DFT (PBEsol) predicts that a (110) slab of NiAu₂Sn₄ (C2/m) (7.7 Å film) has a density of electronic states g(E) within roughly 0.2 eV on either side of the Fermi level of 0.497 states/eV per atom.